compound, space group, functional, magnetisation with spins free to turn [T]
Mn3Fe, Immm, r²SCAN+rVV10, 0.00